Computed values

PBEsol predicts that HfTe2Cl2 (C2/m) has an enthalpy of formation of -1.13 eV per atom. vdW-DF-cx gives Bi2InO4F (C2/m) (remark: doubtful: it includes the strain energy of another functional's geometry) an enthalpy of formation of -1.63 eV per atom. PBEsol predicts that CoRh3Ni4Cu6 (Pm) has an enthalpy of formation of 0.06 eV per atom. PET-OMat-S (machine-learned potential) predicts that Ti2Nb2CN3 (P4mm) has an enthalpy of formation of -1.22 eV per atom. PET-OMat-S (machine-learned potential) predicts that Pd2Au3CuSn6 (C2/m) has an enthalpy of formation of -0.28 eV per atom. BEEF-vdW gives Sc3Mo4 (I4/mmm) (remark: doubtful: it includes the strain energy of another functional's geometry) an enthalpy of formation of 0.01 eV per atom. HSE06 gives HfTiMoPd (P4mm) (remark: doubtful: it includes the strain energy of another functional's geometry) an enthalpy of formation of -0.48 eV per atom. PBEsol gives SrPtCuAl5 (Imm2) an enthalpy of formation of -0.55 eV per atom.